Computed values

According to rev-vdW-DF2, the Ti₅Si₃(0001) slab with one In atom substituted at the Si site 2.6 Å below its Si/Ti-terminated surface has a height of the indium atom over the uppermost atoms of the pristine surface of -2.53 Å, a distance of In from the ideal lattice position of 0.05 Å, a nearest-neighbor In–Ti distance of 2.69 Å, a nearest-neighbor In–Si distance of 2.99 Å, a Bader charge on In of -1.23 e and a maximal displacement magnitude among host atoms of 0.19 Å.